At the HSE06+BSE level, BiO₆SbSr₂ (R3̄) shows a binding energy of the lowest direct exciton of 0.462 eV, an energy of the lowest bright exciton of 3.575 eV and a refractive index at 589 nm with excitons of 2.304.

According to HSE06+BSE, AsCa₂PS₆ (R3) (biaxially strained by +1% in the (0001) plane) has a binding energy of the lowest direct exciton of 0.776 eV and a refractive index at 589 nm with excitons of 2.358.

According to HSE06+BSE, O₂Sr (Cmcm) (in the unit cell of CaO₂) has a binding energy of the lowest direct exciton of 2.479 eV and a refractive index at 589 nm with excitons of 1.745.

At the HSE06+BSE level, Li₇O₆Ta (R3) (biaxially strained by -2.25% in the (112̄0) plane) shows a binding energy of the lowest direct exciton of 1.853 eV, an energy of the lowest bright exciton of 4.772 eV and a refractive index at 589 nm with excitons of 1.955.